Simulation summary

We ran vdW-DF3-opt1 on hexagonal Al<sub>6</sub>Cu<sub>4</sub>CaSr in P6/mmm (remark: doubtful: it includes the strain energy of another functional's geometry) and found that its SrCu<sub>2</sub>Al<sub>3</sub>–CaCu<sub>2</sub>Al<sub>3</sub> mixing energy (P6/mmm endmembers as reference) is 2.372 meV/atom.